First-principles data

Crystal, Symmetry, Case, Functional, Remark, Result
a-InGaZnO4 (cooling rate 270 K/ps), -, "interstitial H (charge 0; as H on metal; nearest metals Zn at 1.8 Å, Zn at 2.0 Å, In at 2.3 Å, Ga at 2.7 Å and Ga at 3.1 Å)", r2SCAN, not checked against measurements; a learned potential made the glass; this form is never the stable one in HSE06, "rms width of the whole ESR spectrum from In, Ga and H hyperfine coupling 17.8 mT; overall ESR hyperfine broadening from In, Ga and H nuclei (standard deviation σ, single dominant nucleus excluded) 12.0 mT; spin-density participation ratio normalised to a cell of about 170 atoms 0.043"
adsorbate-free Ru(0001), -, "C atom (in C14H17Ru; bonded to 3 H and C) of the adsorbed product of the step Ru(EtCp)2 → C14H17Ru* + H* (Ru(EtCp)2 dissociates at a C-H bond of an ethyl's CH3), θ = 0.99 nm⁻²", PBEsol ΔSCF on r2SCAN+rVV10 geometries, "not checked against measurements; the product may have lower forms; the hole is probably overscreened in this small cell; a charge-transfer final state, so the main line may lie higher", "core-level C 1s binding-energy shift (relative to C bonded to 3 H and C in gaseous Ru(EtCp)2, after adding the adsorbate-free surface's work function) 0.72 eV"
EtOH adsorbed on α-quartz SiO2(0001) with 9.7 geminal silanols per nm², -, "adsorbed as the whole molecule, 0.70 per square nanometre", RPA+rSE@PBEsol//r2SCAN+rVV10, the same calculation in CCSD(T)-corrected RPA+rSE missed its lab check, "energy of adsorption, negative when adsorption is favorable -0.64 eV"
"SiH3(NMe2) adsorbed on hydroxylated bixbyite In2O3(111), with 3.4 bridging OH per nm²", -, "adsorbed as the whole molecule, 0.56 per square nanometre", ωB97M-V//r2SCAN+rVV10, not checked against measurements; a bond of the surface opens, "energy of adsorption, negative when adsorption is favorable -1.45 eV"
the gas-phase dissociative ionization e⁻ + HfCl(NH2)2 → HfCl(NH2) + NH2⁺ + 2 e⁻, -, -, PBE0-D3(BJ)//ωB97X-D3(BJ), not checked against measurements; the spin-orbit correction may lower a closed shell slightly too much, thermochemical threshold at 0 K 15.57 eV
the reaction HBr* → Br* + H* on Si-terminated NbSi2(10-12), -, -, harmonic transition-state theory on RPBE//rev-vdW-DF2, the saddle is mainly another motion than the bond's breaking, log10 of the rate constant of the forward reaction in s⁻¹ at 200 °C 11.2; log10 of the rate constant of the forward reaction in s⁻¹ at 300 °C 11.4; log10 of the rate constant of the forward reaction in s⁻¹ at 400 °C 11.6; log10 of the backward rate constant in site⁻¹ s⁻¹ at 300 °C and unit coverages -0.4; base-10 logarithm of the reactive sticking coefficient at 300 °C -3.5
monoclinic HfO2, P21/c, "interstitial Cu, net spin 0 μB at charge +1 and 1 μB at charge 0", DD-r2SCAN, "one charge is never the lowest (negative U); from an extrapolated curve; such barriers missed their lab check, and real ones can be far lower", classical electron capture barrier at charge +1 from the configuration coordinate diagram 0.00 eV; Marcus activation energy for electron capture by the defect in charge state +1 0.00 eV
interstitial O2 molecule in a-InGaZnO of composition In:Ga:Zn = 3:1:1, -, "at a site next to a void, relaxing in charge state 0 to triplet O2 with one O–In bond of 2.59 Å and the other O not bonded to any metal", HSE06 (relaxed in HSE06), "a learned potential made the glass; not checked against measurements, and a related check on crystals missed; one site in one model; includes a lasting rearrangement of the glass", transition level ε(0/2−) measured down from the CBM 0.38 eV; transition level ε(0/−) measured down from the CBM 0.58 eV; transition level ε(−/2−) measured down from the CBM 0.19 eV
non-crystalline In–Ga–Zn oxide with [In]:[Ga]:[Zn] = 3:2:1, -, "O atom (neighbours Ga at 1.82 Å (which has 3 O), Ga at 1.89 Å (4 O), In at 2.12 Å (6 O); 3.03 Å from the defect) at an O vacancy (charge +1; the missing O was bonded to 1 In and 2 Ga; nearest metals In at 2.1 Å, Ga at 2.2 Å, Ga at 2.4 Å, Ga at 3.2 Å and In at 3.8 Å)", HSE06 on r2SCAN geometries, not checked against measurements; a learned potential made the glass; this form is never the stable one in HSE06, one-third of the trace of the ¹⁷O hyperfine tensor -72.8 MHz; principal value of A(¹⁷O) with the smallest magnitude -62.0 MHz; intermediate-magnitude principal component of the oxygen-17 hyperfine interaction -62.4 MHz; largest-magnitude ¹⁷O A-tensor principal component -93.9 MHz
dissociation of adsorbed SiHF into adsorbed SiF and H on Mo(111), -, -, rev-vdW-DF2, not checked against measurements, reaction energy at infinite separation of the adsorbed species -0.28 eV
clean (100)-oriented TiN surface, -, "reaction Mo(NtBu)2(NMe2)2 → Mo(NtBu)2(NMe2)* + NMe2* (Mo(NtBu)2(NMe2)2 = bis(tert-butylimido)bis(dimethylamido)molybdenum) at a full inhibitor layer of trimethoxy(propyl)silane (bound by Si(nPr)(OMe)3 → SiC5H13O2* + CH3O*; 1.7 per nm²), slab cell with a surface area of 1.78 nm²", r2SCAN+rVV10, not checked against measurements; its electronic state is in doubt, "transition-state level, with the zero of energy at the separated reactants 1.36 eV; surface reaction barrier starting from the adsorbed state 2.08 eV; transition-state destabilization by the inhibitor (positive if raised), inhibited minus uninhibited surface at their respective best sites 4.39 eV"
non-crystalline In–Ga–Zn oxide with [In]:[Ga]:[Zn] = 2:1:2, -, "Zn atom (bonded to 5 O; 3.90 Å from the defect) at an O vacancy (charge 0; the missing O was bonded to 1 In, 1 Ga and 1 Zn; nearest metals Ga at 1.6 Å, Zn at 1.6 Å, In at 2.0 Å, In at 3.5 Å and Ga at 3.6 Å)", r2SCAN, not checked against measurements; a learned potential made the glass; with the core hole its sign may differ, "initial-state ΔBE(Zn 1s) vs. the Zn mean in the defect-free film -0.56 eV; initial-state contribution to the Zn 1s binding energy shift, referenced to the same atom with no defect present 0.04 eV"
α-Al2O3, R-3c, "interstitial Rh, net spin 0 μB at charge +3 and 1 μB at charge +2, in a metastable form at charge +3", r2SCAN, "such barriers missed their lab check, and real ones can be far lower", "Marcus activation energy for electron capture by the defect in charge state +3 1.51 eV; height of the crossing point above the initial-state minimum in the configuration coordinate diagram, hole capture at q = +2 0.19 eV; activation barrier for capture of a hole at charge +2, Marcus model 0.14 eV"
H-passivated Si(100)-2×1 with each dimer atom bonded to one H, -, "reaction Si-H* + MoO2Cl2 → Si-(MoO2Cl2·H)*, slab cell with a surface area of 1.18 nm²", optB88-vdW//r2SCAN+rVV10, r2SCAN+rVV10 missed its lab check on barriers, "transition-state level, with the zero of energy at the separated reactants 0.16 eV"
(0001)-oriented β-Si3N4 with 6.0 NH2 and 6.0 NH surface species per nm², -, "band of the rock of CH3 bonded to Si (2 modes per cell) at the reacting site after the step N-H* + SiMe2(NMe2)2 → N-SiMe(NMe2)2* + CH4, A_cell = 1.5 nm²", rev-vdW-DF2, such values missed their lab check in r2SCAN+rVV10; the product may have lower forms, intensity-weighted band center in the harmonic approximation 794 1/cm
Mg-substituted polar orthorhombic HfO2 with Mg on 9.38% of cation sites and 4.69% of the O sites vacant to compensate it, -, "cell and ions relaxed to zero stress, single Hf29Mg3O61 SQS cell", r2SCAN, "not checked against measurements; uncertain, as one strain is very soft", "K_VRH 197 GPa; Hill average of the shear modulus, μH 89 GPa"